Computed values

Crystal, Space group, System, Functional, Remark, Result
C₆H₁₈O₈P₂Zn, C2/c, hole carriers, r²SCAN + spin-orbit coupling, -, Seebeck coefficient at 300 K (doping 1e+21 per cm³) 120 μV/K
SrLu₂O₄, Cmcm, hole carriers, HSE06 + spin-orbit coupling, -, Seebeck coefficient at 300 K (doping 1e+18 per cm³) 658 μV/K; Seebeck coefficient at 300 K (doping 1e+19 per cm³) 460 μV/K; Seebeck coefficient at 300 K (doping 1e+20 per cm³) 265 μV/K; Seebeck coefficient at 300 K (doping 1e+21 per cm³) 97 μV/K
marcasite-type FeSe2, Pnnm, holes, HSE06 + spin-orbit coupling, -, Seebeck coefficient at 300 K (doping 1e+18 per cm³) 465 μV/K; Seebeck coefficient at 300 K (doping 1e+19 per cm³) 271 μV/K; Seebeck coefficient at 300 K (doping 1e+20 per cm³) 106 μV/K; Seebeck coefficient at 300 K (doping 1e+21 per cm³) 29 μV/K
covellite CuS, P6₃/mmc, n-type conduction, HSE06 + spin-orbit coupling, -, Seebeck coefficient at 300 K (doping 1e+21 per cm³) 7 μV/K
BaMg₂Pb₂, P4/nmm, hole carriers, HSE06 + spin-orbit coupling, -, Seebeck coefficient at 300 K (doping 1e+18 per cm³) -19 μV/K; Seebeck coefficient at 300 K (doping 1e+19 per cm³) -19 μV/K; Seebeck coefficient at 300 K (doping 1e+20 per cm³) -24 μV/K
EuGe2-type BaSi₂, -, hole carriers, HSE06 + spin-orbit coupling, -, Seebeck coefficient at 300 K (doping 1e+18 per cm³) -1 μV/K; Seebeck coefficient at 300 K (doping 1e+19 per cm³) -1 μV/K; Seebeck coefficient at 300 K (doping 1e+20 per cm³) -1 μV/K; Seebeck coefficient at 300 K (doping 1e+21 per cm³) 0 μV/K
melilite-type Sr₂ZnSi₂O₇, -, hole carriers, r²SCAN + spin-orbit coupling, -, Seebeck coefficient at 300 K (doping 1e+21 per cm³) 74 μV/K
Zr₃AlC₂ MAX phase, -, hole carriers, HSE06 + spin-orbit coupling, -, Seebeck coefficient at 300 K (doping 1e+18 per cm³) 4 μV/K; Seebeck coefficient at 300 K (doping 1e+19 per cm³) 4 μV/K; Seebeck coefficient at 300 K (doping 1e+20 per cm³) 4 μV/K; Seebeck coefficient at 300 K (doping 1e+21 per cm³) 6 μV/K
Cs₃Ta(O₂)₄, I-42m, n-type conduction, HSE06 + spin-orbit coupling, -, Seebeck coefficient at 300 K (doping 1e+18 per cm³) -596 μV/K; Seebeck coefficient at 300 K (doping 1e+19 per cm³) -398 μV/K; Seebeck coefficient at 300 K (doping 1e+20 per cm³) -209 μV/K; Seebeck coefficient at 300 K (doping 1e+21 per cm³) -72 μV/K
C8H7CuO2S, Pc, holes, r²SCAN + spin-orbit coupling, -, Seebeck coefficient at 300 K (doping 1e+18 per cm³) 496 μV/K; Seebeck coefficient at 300 K (doping 1e+19 per cm³) 298 μV/K; Seebeck coefficient at 300 K (doping 1e+20 per cm³) 105 μV/K
Sr₅Nb₄O₁₅, P-3c1, n-type conduction, r²SCAN + spin-orbit coupling, -, Seebeck coefficient at 300 K (doping 1e+18 per cm³) -584 μV/K; Seebeck coefficient at 300 K (doping 1e+19 per cm³) -388 μV/K; Seebeck coefficient at 300 K (doping 1e+20 per cm³) -217 μV/K; Seebeck coefficient at 300 K (doping 1e+21 per cm³) -133 μV/K
δ-Sb₂Te, -, hole carriers, r²SCAN + spin-orbit coupling, "The undoped crystal's own electrons and holes change the coefficient by 10 μV/K or more up to 10¹⁹ per cm³ at 300 K, up to 10²⁰ at 600 K and up to 10²⁰ at 900 K, and the second set's often at heavier doping and lower temperature too. Those values, of which some even have their sign reversed, hang on the gap, and on giving electrons and holes the same relaxation time. r2SCAN can close a real gap", Seebeck coefficient at 300 K (doping 1e+18 per cm³) 46 μV/K; Seebeck coefficient at 300 K (doping 1e+21 per cm³) 21 μV/K
CaAgScF₆, P4₂nm, n-type conduction, r²SCAN + spin-orbit coupling, -, Seebeck coefficient at 300 K (doping 1e+21 per cm³) -20 μV/K
BaLaMgSbO₆, F-43m, n-type conduction, HSE06 + spin-orbit coupling, -, Seebeck coefficient at 300 K (doping 1e+20 per cm³) -123 μV/K; Seebeck coefficient at 300 K (doping 1e+21 per cm³) -35 μV/K
SnSe3, P21/m, electrons, HSE06 + spin-orbit coupling, -, Seebeck coefficient at 300 K (doping 1e+20 per cm³) 7 μV/K
Cu2HfTe3, C2/m, electrons, r²SCAN + spin-orbit coupling, "The undoped crystal's own electrons and holes change the coefficient by 10 μV/K or more up to 10¹⁹ per cm³ at 300 K, up to 10²⁰ at 600 K and up to 10²⁰ at 900 K, and the second set's often at heavier doping and lower temperature too. Those values, of which some even have their sign reversed, hang on the gap, and on giving electrons and holes the same relaxation time. r2SCAN usually makes a gap too narrow. HSE06 gives these bands a gap of 0.41 eV", Seebeck coefficient at 300 K (doping 1e+18 per cm³) -3 μV/K; Seebeck coefficient at 300 K (doping 1e+21 per cm³) -19 μV/K
beta-Na₂S₂, P6₃/mmc, n-type conduction, HSE06 + spin-orbit coupling, -, Seebeck coefficient at 300 K (doping 1e+21 per cm³) -22 μV/K
CsCa(CO₃)F, P-62m, n-type conduction, r²SCAN + spin-orbit coupling, -, Seebeck coefficient at 300 K (doping 1e+21 per cm³) -8 μV/K
10H-SiC, P3m1, n-type conduction, HSE06 + spin-orbit coupling, -, Seebeck coefficient at 300 K (doping 1e+18 per cm³) -504 μV/K; Seebeck coefficient at 300 K (doping 1e+19 per cm³) -308 μV/K; Seebeck coefficient at 300 K (doping 1e+20 per cm³) -127 μV/K; Seebeck coefficient at 300 K (doping 1e+21 per cm³) -26 μV/K
alpha-Na₂MgPb, -, hole carriers, r²SCAN + spin-orbit coupling, "The undoped crystal's own electrons and holes change the coefficient by 10 μV/K or more up to 10²⁰ per cm³ at 300 K, up to 10²⁰ at 600 K and up to 10²⁰ at 900 K, and the second set's often at heavier doping and lower temperature too. Those values, of which some even have their sign reversed, hang on the overlap, and on giving electrons and holes the same relaxation time. r2SCAN can close a real gap. HSE06 gives these bands no gap", Seebeck coefficient at 300 K (doping 1e+19 per cm³) 1 μV/K; Seebeck coefficient at 300 K (doping 1e+20 per cm³) 4 μV/K
BaAuSb, P6₃/mmc, n-type conduction, r²SCAN + spin-orbit coupling, "The undoped crystal's own electrons and holes change the coefficient by 10 μV/K or more up to 10¹⁹ per cm³ at 300 K, up to 10²⁰ at 600 K and up to 10²⁰ at 900 K, and the second set's often at heavier doping and lower temperature too. Those values, of which some even have their sign reversed, hang on the overlap, and on giving electrons and holes the same relaxation time. r2SCAN can close a real gap", Seebeck coefficient at 300 K (doping 1e+19 per cm³) 9 μV/K
ZnRe₂O₈, P-3m1, hole carriers, HSE06 + spin-orbit coupling, -, Seebeck coefficient at 300 K (doping 1e+18 per cm³) 760 μV/K; Seebeck coefficient at 300 K (doping 1e+19 per cm³) 562 μV/K; Seebeck coefficient at 300 K (doping 1e+20 per cm³) 364 μV/K; Seebeck coefficient at 300 K (doping 1e+21 per cm³) 173 μV/K
ordered Ba₀.₅Ca₀.₅O, Pnma, n-type conduction, HSE06 + spin-orbit coupling, -, Seebeck coefficient at 300 K (doping 1e+18 per cm³) -455 μV/K; Seebeck coefficient at 300 K (doping 1e+19 per cm³) -261 μV/K; Seebeck coefficient at 300 K (doping 1e+20 per cm³) -97 μV/K; Seebeck coefficient at 300 K (doping 1e+21 per cm³) -30 μV/K
PdP₂, C2/c, hole carriers, HSE06 + spin-orbit coupling, -, Seebeck coefficient at 300 K (doping 1e+18 per cm³) 616 μV/K; Seebeck coefficient at 300 K (doping 1e+19 per cm³) 418 μV/K; Seebeck coefficient at 300 K (doping 1e+20 per cm³) 224 μV/K; Seebeck coefficient at 300 K (doping 1e+21 per cm³) 63 μV/K